{"formula": "LaAl₂Ge₂", "sg": "P3̄m1", "xc": "DFT-r2SCAN", "density [g/cm^3]": 4.99, "E_hull (compound itself excluded from the hull) [meV atom⁻¹]": -33, "cohesive energy per atom [eV per atom]": 4.32, "DOS at the Fermi level [per eV per atom]": 0.35}
{"formula": "K2HgSnTe4", "sg": "I-42m", "xc": "DFT-PBE", "density [g/cm^3]": 5.21, "E_hull (compound itself excluded from the hull) [meV atom⁻¹]": -4, "cohesive energy per atom [eV per atom]": 2.41}
{"formula": "ScRh₄Si₂", "sg": "P4₂/mnm", "xc": "DFT-PBE", "density [g/cm^3]": 8.03, "cohesive energy per atom [eV per atom]": 5.98, "DOS at the Fermi level [per eV per atom]": 0.50}
{"formula": "Ce₂Sb", "sg": "I4/mmm", "xc": "DFT-r2SCAN", "density [g/cm^3]": 7.16, "E_hull (compound itself excluded from the hull) [meV atom⁻¹]": -18, "cohesive energy per atom [eV per atom]": 4.49, "DOS at the Fermi level [per eV per atom]": 1.26}